Simulation summary

Compound & Space group & System & Method & E$_{f}$ [eV/atom] \\
\hline
PdGa$_{5}$ & I4/mcm & - & DFT-r2SCAN & -0.22 \\
Na$_{3}$MoO$_{4}$I & P4/nmm & - & r²SCAN+U & -1.93 \\
TaRhTe$_{4}$ & Pmn2$_{1}$ & - & r²SCAN+rVV10 & -0.47 \\
YHf$_{4}$Bi & Cmcm & - & DFT-r2SCAN & -0.31 \\
ZrAsP & P4/nmm & - & DFT (LDA) & -0.96 \\
LuCoGa$_{5}$ & P4/mmm & - & DFT-r2SCAN & -0.43 \\
Ce4H(NH2)3N4 & Pm & no spin & r²SCAN+rVV10 & -0.97 \\
LaPtGeSi$_{2}$ & Imm2 & - & DFT-r2SCAN & -0.84 \\